Computed values

Task: estimate the r2SCAN+rVV10 result for the reaction TiI4 → TiI3* + I* at a full inhibitor layer of butanethiol (bound by BuSH → C4H9S* + ½ H2; 6.1 per nm²), less one molecule per cell, on clean (111) surface of copper (1.48 nm² surface unit cell) (remark: not checked against measurements; includes a rearrangement of the surface; other bonds change too; the inhibitors move aside, over an unknown barrier).
Answer: E(adsorbed products) − E(separated reactants) -0.49 eV